DFT results

When Sn-site Pt (6-fold site) in monoclinic tin oxide (Sn$_{3}$O$_{4}$) (P2$_{1}$/c, #14) (1 in 12) is calculated with r2SCAN+rVV10, the unit-cell parameter a is 8.152 angstrom, the lattice constant b is 4.821 angstrom, the length of lattice vector c is 5.708 angstrom, the average nearest-neighbor distance at the 6-coordinate dopant site is 2.018 angstrom and the ΔV$_{atom}$/V$_{atom}$ is -1.179 %.